{"compound": "trigonal Al3As2Sb", "space_group": "P3m1", "method": "DFT (LDA)", "calculated E_g [eV]": 0.43}
{"compound": "monoclinic Y2GeSnO7", "space_group": "Cm", "system": "-0.75% biaxial strain in the (010) plane", "method": "DFT-PBE", "remark": "doubtful", "hole eff. mass (directional harmonic avg.) [m_0]": 2.380}
{"compound": "orthorhombic SnGe", "space_group": "Pmma", "method": "PBE+D3(BJ)", "remark": "without LO-TO splitting", "top zone-centre optical mode [cm-1]": 225}
{"compound": "orthorhombic AuPb2Sn2", "space_group": "Ccc2", "system": "-1% biaxial strain in the (001) plane", "method": "MACE-MPA-0 (machine-learned potential)", "strain energy [meV/atom]": 0.902, "average in-plane stress (σ_xx + σ_yy)/2 (tensile > 0) [GPa]": -0.519}